According to HSE06 hybrid DFT, alpha-MgH2 (P42/mnm) has a calculated band gap of 4.85 eV.